Computed values

According to LAK on r2SCAN geometries, an O atom (bonded to 2 In and 2 Zn; 3.40 Å from the defect) at an O vacancy holding two H (charge +2; as one H on metal and a hydroxyl; the missing O was bonded to 1 In, 1 Ga and 2 Zn; nearest metals Ga at 1.9 Å, Zn at 2.0 Å, In at 2.6 Å, Ga at 3.3 Å and Zn at 3.5 Å) in amorphous oxide with a metal composition of In:Ga:Zn = 1:1:4 (remark: such values missed their lab check; a learned potential made the glass; the structure isn't a minimum in HSE06) has a ¹⁷O NMR quadrupolar coupling parameter C_Q of 2.60 MHz.
According to r2SCAN on r2SCAN+rVV10 geometries, a Cl atom (bonded to Mo; one of 2 alike) of intact adsorbed MoO2Cl2 on hydroxylated (111)-oriented MgO slab with 13.1 bridged OH groups per nm² (surface coverage 1.09 nm⁻²) (remark: a bond of the surface opens) has a Q$_{Bader}$ of Cl (ground state) of -0.50 e and an initial-state ΔBE(Cl 2p3/2) range across like atoms (max − min) of 0.19 eV.
According to LAK with a full core hole on r2SCAN geometries, an O atom (neighbours Ga at 1.88 Å (which has 5 O), In at 2.03 Å (4 O), In at 2.28 Å (6 O), In at 2.31 Å (6 O); 3.87 Å from the defect) at an O vacancy (charge +2; the missing O was bonded to 2 In and 1 Ga; nearest metals Ga at 2.0 Å, In at 2.0 Å, In at 2.5 Å, In at 3.4 Å and In at 3.4 Å) in amorphous InGaO_x (In/Ga = 2/1) (broadening = 1 eV, energy calibrated to expt. ZnO peak) (remark: such values missed their lab check; a learned potential made the glass) has an onset energy of the oxygen K-edge NEXAFS spectrum at the 0.25 Mb level of 531.52 eV, an O K-edge XAS intensity-weighted average energy (IWAE, 528–548 eV) of 538.63 eV, a X-ray absorption peak energy E$_{p}$ (O K edge, 1st of 4 peaks) of 534.2 eV, an energy of the 2nd of 4 maxima in the oxygen K-edge X-ray absorption spectrum of 535.6 eV, a photon energy at the 3rd of 4 O K-edge absorption maxima of 538.1 eV and a position of the 4th of 4 absorption peaks at the O K edge of 541.9 eV.
According to LDA, In-doped antipolar orthorhombic Pbca HfO$_{2}$ with 6.25% In on the cation sites and 1.56% charge-compensating O vacancies on the O sites (Hf$_{30}$In$_{2}$O$_{63}$ SQS supercell, one configuration, matched to the polar phase's (111) plane at +2% biaxial strain, own lowest-energy orientation) (remark: not checked against measurements) has a shortest pseudocubic lattice parameter of 5.019 Å, a second-longest pseudocubic lattice parameter of 5.037 Å and a largest pseudocubic lattice parameter of 5.222 Å.
According to DD-PBE0 on HSE06 geometries, an Al–S defect pair (Al$_{\mathrm{Ge}}$–S$_{\mathrm{Ge}}$) in diamond-cubic germanium (Fd$\bar{3}$m) (at the measured lattice, charge 0, spin 1/2, about C3v symmetry, nucleus: S with 1 Al at 2.41 Å and 3 Ge at 2.51 to 2.52 Å, part of the defect, 2.51 Å from the atom with the most spin) (remark: the cell is far too small for this state; sensitive to the k-mesh; the isotropic part lacks core polarization) has an isotropic ³³S hyperfine constant of 204 MHz and a ³³S axial hyperfine coupling constant b (where A∥ = a + 2b) of 3.15 MHz.
According to PBEsol, a single Na atom adsorbed on Cu(111) (remark: the same calculation in r2SCAN+rVV10 missed its lab check on metal adatoms) has an energy change on adsorbing an isolated atom on the surface (negative if bound) of -2.207 eV.
According to PBEsol, the solute Cu on the (111) surface of cubic cobalt (Co) (Fm$\bar{3}$m) (Cu_ad bound to the close-packed B-step with a triangular microfacet, one adatom per 7.3 Å step length, non-reconstructed (332) vicinal slab, 11.3 Å terraces) has a vertical distance above the unrelaxed step edge of -0.06 Å, a signed horizontal distance from the ideal, unrelaxed step edge (downhill positive) of 2.10 Å and a shortest Cu-Co interatomic distance of 2.38 Å.
At the r2SCAN on r2SCAN+rVV10 geometries level, a Si atom (bonded to H, and to 3 W of the surface) of intact adsorbed Si2H6 on bare W(110) surface (surface coverage 0.88 nm⁻²) (remark: partly dissociated, with a bond stretched by over 18%; at best metastable, as a reacted form is lower) shows a Q$_{Bader}$ of Si (ground state) of 1.10 e, a Si Bader charge (core-hole state, incl. hole charge) of 0.12 e and a core-hole-induced increase in the adsorbate's Bader electron count (overestimates CT) of 1.60.
At the r2SCAN with HSE06 band edges level, an interstitial Mo atom in zircon-type ZrSiO$_{4}$ (growth conditions chosen to minimise the dopant's formation energy, Mo chemical potential 0 eV referenced to the element) (remark: a lower state may be missing; an unsure finite-size correction; not checked against measurements) shows a defect formation energy ΔH$_{D}$,q (q = +6, E$_{F}$ = E$_{V}$) of -9.52 eV, a defect formation energy ΔH$_{D}$,q (q = +5, E$_{F}$ = E$_{V}$) of -8.79 eV, a defect formation energy ΔH$_{D}$,q (q = +4, E$_{F}$ = E$_{V}$) of -6.64 eV and a defect formation energy ΔH$_{D}$,q (q = +3, E$_{F}$ = E$_{V}$) of -4.62 eV.
According to RPBE//r2SCAN+rVV10, the removal of one surface atom as NO(g) on initially bare ZrN(100) with 1.2 N per nm² removed and 2 O put in place of each (0.84 nm² supercell) (remark: not checked against measurements; an upper bound) has a lowest removal energy found among the sites, with any ligands supplied by the surface of 7.21 eV.
At the PBEsol on r2SCAN geometries level, dissolved Nb in cubic trinickel silicide (Ni$_{3}$Si) (Pm$\bar{3}$m) (rich limits from the elemental reference phases or the onset of spontaneous vacancy formation, neglecting secondary compound phases) (remark: not checked against measurements; a lower, disordered structure isn't counted; this route is in doubt) shows an activation energy for interstitial diffusion at equilibrium under Ni-rich conditions, referenced to the most stable site of 7.14 eV and an activation energy for interstitial diffusion at equilibrium under Si-rich conditions, referenced to the most stable site of 5.65 eV.
At the r²SCAN level, a F–Si defect pair (F$_{\mathrm{O}}$–Si$_{\mathrm{Hf}}$) in orthorhombic hafnium oxide (HfO$_{2}$) (Pca2$_{1}$) (charge +1, at a 3-fold site of O, C1 symmetry, local vibrational mode: the 2nd highest of 3, mainly a stretch of O-Si) (remark: its lab check passed, but had no case like this) shows a harmonic wavenumber ν̃ of 924 cm^-1, a harmonic frequency with the defect's ²⁸Si replaced by ³⁰Si of 913 cm^-1 and a ¹⁸O-labelled mode wavenumber in the harmonic approximation (label replacing one ¹⁶O at 1.63 Å from the Si of the defect) of 903 cm^-1.
According to r2SCAN ΔSCF on r2SCAN+rVV10 geometries, a surface O atom (bonded to 2 Si, and to Mo of the adsorbate; 2.0 Å below the adsorbate-free surface's top heavy atom) beside reacted Mo(NMe2)4 (inserted into a surface Si-O bond) on amorphous SiO$_{2}$ bearing 4.1 fluorine atoms per square nanometer (surface coverage 0.69 nm⁻²) (remark: its lab check passed, but had no case like this; one small patch, and a learned potential made the glass; the surface is metastable, as it has a lower form; other products may be lower) has an O 1s BE (vs. E$_{vac}$ of the adsorbate-free surface, one-point calibration to experiment) of 538.61 eV, an O 1s core-level shift with respect to the substrate line of -0.19 eV, an initial-state term of ΔE$_{B}$(O 1s) relative to the substrate line of 0.37 eV and a ΔBE_final(O 1s) vs. substrate peak of -0.56 eV.
At the r²SCAN level, an In atom (bonded to 6 O; 3.36 Å from the defect) at an O vacancy holding one H (charge +1; as H on metal; the missing O was bonded to 2 In and 2 Zn; nearest metals Zn at 1.9 Å, In at 2.3 Å, Zn at 2.6 Å, In at 2.7 Å and Zn at 3.1 Å) in amorphous InZnO_x (In/Zn = 1/2) (remark: such values missed their lab check, which had only other elements; a learned potential made the glass) shows a nuclear quadrupole interaction constant C_Q(¹¹⁵In) of 166 MHz and an electric field gradient asymmetry parameter of 0.66.
At the PBEsol + a Boltzmann size-effect model level, CaAu2 (Imma) (averaged over orientations, single crystal with fully diffuse surfaces) (remark: not checked against measurements; its bulk resistivity comes from a calculation that missed its lab check) shows a line resistivity at 295 K (5 nm CD, aspect ratio 1) of 44.2 micro-ohm cm, a line resistivity at 295 K (10 nm CD, aspect ratio 1) of 27.7 micro-ohm cm, a line resistivity at 295 K (20 nm CD, aspect ratio 1) of 19.3 micro-ohm cm and a line resistivity at 295 K (50 nm CD, aspect ratio 1) of 14.3 micro-ohm cm.
According to LAK on r2SCAN geometries, an O atom (bonded to 2 In, 1 Ga and 1 Zn; 3.41 Å from the defect) at interstitial H (charge +1; as a hydroxyl; nearest metals Ga at 2.4 Å, In at 2.6 Å, Ga at 2.7 Å, Ga at 3.1 Å and Ga at 3.2 Å) in amorphous In-Ga-Zn oxide (In:Ga:Zn = 3:2:1) (remark: such values missed their lab check; a learned potential made the glass; includes a lasting rearrangement of the glass) has a ¹⁷O NMR quadrupolar coupling parameter C_Q of -0.64 MHz.
At the RPBE//rev-vdW-DF2 level, the dissociation of adsorbed NH$_{3}$ into adsorbed NH$_{2}$ and H on PF$_{3}$-precovered Ru(0001) (2.9 PF$_{3}$ per nm²) (supercell area of 1.02 nm²) (remark: any barrier to entering the layer is left out) shows a transition-state energy referenced to the vapor-phase reactant of 0.63 eV.
According to r²SCAN, interstitial H in amorphous In-Al-Zn oxide (In:Al:Zn = 3:1:2) (charge -1, as a hydroxyl whose O is bonded to In at 2.17 Å, In at 2.21 Å, In at 2.36 Å, with the next O 1.83 Å from H) (remark: a learned potential made the glass; this method's wavenumbers just missed their lab check) has a harmonic vibrational frequency of the O-H stretch of 3366 cm^-1, a R_O-H of 0.982 Å and a q$_{Bader}$(H) of 0.59 e.
At the r2SCAN molecular dynamics level, one impact of a neutral 35 eV Ar atom on NH$_{2}$/NH-terminated amorphous Si$_{3}$N$_{4}$ after structural rearrangement (normal incidence, aimed 0.1 Å from the highest Si atom, on a line passing 0.60 Å from H 0.7 Å above the top and 0.66 Å from N at the top, slab at 0 K, depth measured below the host's highest atom, negative above it) (remark: the total energy wasn't well conserved; one trajectory, not a mean; a learned potential made the glass) shows a potential energy change at 30.4 fs of 5.56 eV, a potential energy change at 40.7 fs of 17.56 eV, a potential energy change at 63.2 fs of 24.83 eV, a potential energy change at 101.8 fs of 22.66 eV, a potential energy change at 171.1 fs of 17.51 eV and a potential energy change at 200.7 fs of 17.83 eV.
According to r²SCAN, a single F-for-O substitution in an amorphous oxide with cation composition In:Ga:Zn = 2:2:1 (remark: a learned potential made the glass; not checked against measurements; a lower hop is often missed; one hop doesn't show how mobile it is) has a standard deviation over sites of the lowest single-hop barrier for F migration, charge +1 of 0.48 eV.
According to HSE06, Cl-decorated O vacancy near the interface of amorphous HfO$_{2}$ on amorphous SiO$_{2}$ (depth in a-HfO$_{2}$ = 1.2 Å, relative to interface 1) (remark: one site in one model; includes a wider rearrangement of the stack; not checked against measurements) has a binding energy E$_{b}$ referenced to an isolated Cl atom, positive for a bound state, with the defect charge unchanged at +1 of 4.91 eV.
At the r²SCAN level, an O atom (bonded to 2 In, 1 Ga and 1 Zn; 3.85 Å from the defect) at interstitial H (charge -1; as H on metal; nearest metals Zn at 1.6 Å, Zn at 1.8 Å, Ga at 2.5 Å, Zn at 3.1 Å and In at 3.2 Å) in amorphous In-Ga-Zn oxide (In:Ga:Zn = 1:3:6) (remark: not checked against measurements; a learned potential made the glass; usually not the lowest form at this charge; without the cell's charged background, about 0.2 eV higher per unit of positive charge; with the core hole its sign may differ) shows an initial-state contribution to the O 1s binding energy shift from the average over O atoms in the defect-free film of 0.02 eV and an initial-state O 1s core-level shift (CLS) from the same atom's binding energy in the pristine structure of 0.06 eV.
According to r²SCAN, B on Si's site with added H near the interface of nitrided SiO2 on 4H-SiC(11-20) (1.9 Å into the 4H-SiC from interface 1) (remark: one site in one model; one charge is only metastable; the same calculation in HSE06 missed its lab check) has a +1/0 trap level above the valence band edge of 4H-SiC of -0.58 eV and a 0/-1 trap level above the valence band edge of 4H-SiC of 3.15 eV.
According to PBEsol, Zn-Sn co-doped h-BN-like AlN (25% Zn, 25% Sn of cation sites), constrained to be planar (fully relaxed, single Al$_{24}$Zn$_{12}$Sn$_{12}$N$_{48}$ SQS) (remark: not checked against measurements) has an energy relative to the wurtzite phase of 271.6 meV per formula unit.
According to r2SCAN+rVV10, GaN(10$\bar{1}$0) terminated by one OH per top Ga and one H per top N, after OH→Br substitution of 6.1 per nm² (0.99 nm² supercell) has an initial mean Bader charge of surface Ga later bonded to 1 added Br of 1.75 e, an average Bader charge on surface Ga atoms with 1 added Br, after surface modification of 1.61 e, a starting mean length of the surviving Ga–N back bonds at surface Ga to which 1 added Br will be bonded of 1.946 Å and a post-modification average Ga–N back-bond distance (unbroken bonds) at surface Ga sites with 1 added Br of 1.948 Å.
At the RPBE//rev-vdW-DF2 level, CHC(C)OH adsorbed on Ir(100) (remark: the same calculation in rev-vdW-DF2 missed its lab check) shows an energy of formation from CH$_{4}$(g), H$_{2}$O(g) and H$_{2}$(g) of 4.25 eV.
At the DD-RSH-CAM level, a Ta-for-Al substitution in magnesium aluminate spinel (Fd$\bar{3}$m) (remark: spin-orbit coupling matters here, and is left out; less sure for a partly filled d or f shell; the host's gap may be too wide) shows an ε(+2/+1) − E$_{v}$ of 5.41 eV, an E$_{c}$ − ε(+2/+1) of 3.82 eV, an ε(+1/0) − E$_{v}$ of 6.57 eV, a donor ionization energy (+1/0) of 2.67 eV, an acceptor ionization energy (0/−1) of 7.62 eV and an E$_{c}$ − ε(0/−1) of 1.61 eV.
At the harmonic transition-state theory on rev-vdW-DF2 level, the reaction Co(CO)4* → Co(CO)3* + CO* on Al/Co-terminated CoAl(110) precovered with 3.3 C2H5 per nm² (0.91 nm² cell) (remark: this method missed its lab check on clean surfaces' barriers; the barrier may be too high, as the path starts above the reactants' lowest state; may be too fast, as any rise to the separated fragments isn't counted) shows a decadic logarithm of the reactive sticking coefficient at 300 °C in the absence of blocking by the layer of 0.0.
At the HSE06 on r2SCAN geometries level, N on Te's site at the Te core of the 30° Shockley partial in cubic cadmium telluride (CdTe) (F$\bar{4}$3m) (1/6⟨112⟩ Burgers vector, ⟨110⟩ line direction, (111) glide plane, lowest-energy core among those tried, defects 18.5 Å apart along the line) (remark: the same calculation in r2SCAN missed its lab check in Si; includes the potential of a charged line, which depends on the cell) shows an E$_{b}$ to the dislocation (E$_{b}$ > 0 attractive), E$_{F}$ − E$_{VBM}$ = 0.82 eV of 0.56 eV and an E$_{b}$ to the dislocation (E$_{b}$ > 0 attractive), E$_{F}$ − E$_{VBM}$ = 1.46 eV of -0.11 eV.
According to HSE06 on r2SCAN+rVV10 geometries, Be-doped polar orthorhombic Hf$_{0.5}$Zr$_{0.5}$O$_{2}$ (Pca2₁) with Be on 3.12% of cation sites and charge-compensating vacancies on 1.56% of O sites ((001) layer under equibiaxial strain of 0%, one Zr$_{16}$Hf$_{15}$BeO$_{63}$ special quasi-random cell, domain-wall-free switching with interchange of spacer and polar sublayers) has a computed E$_{g}$ (at the transition state) of 5.68 eV.
At the HSE06 level, interstitial-type O defect near the boundary of non-crystalline Al$_{2}$O$_{3}$ on non-crystalline SiO$_{2}$ (at a depth of 0.1 Å in amorphous SiO$_{2}$ from interface 2, bonded to 1 Al + 1 O for q = +1 and to 3 Al for q = -2) (remark: one site in one model; a metastable level; this method missed its lab check) shows an ε(0/-1) − E$_{VBM}$, a-Al$_{2}$O$_{3}$ of 1.93 eV, an E$_{C}$ − E$_{t}$ (0/-1, a-Al$_{2}$O$_{3}$) of 3.51 eV, an ε(0/-1) − E$_{VBM}$, a-SiO$_{2}$ of 2.41 eV, an E$_{C}$ − E$_{t}$ (0/-1, a-SiO$_{2}$) of 5.06 eV, an ε(-1/-2) − E$_{VBM}$, a-Al$_{2}$O$_{3}$ of 1.24 eV and an E$_{C}$ − E$_{t}$ (-1/-2, a-Al$_{2}$O$_{3}$) of 4.20 eV.
At the LAK on r2SCAN geometries level, an In atom (bonded to 4 O; to 5 O without the defect; 2.48 Å from the defect) at an O vacancy holding one H (charge +1; as H on metal; the missing O was bonded to 2 In and 1 Ga; nearest metals Ga at 1.8 Å, In at 2.5 Å, In at 2.5 Å, Zn at 3.2 Å and In at 3.6 Å) in amorphous oxide with a metal composition of In:Ga:Zn = 5:1:6 (remark: such values missed their lab check, which had only other elements; a learned potential made the glass) shows a nuclear quadrupole interaction constant C_Q(¹¹⁵In) of -371 MHz.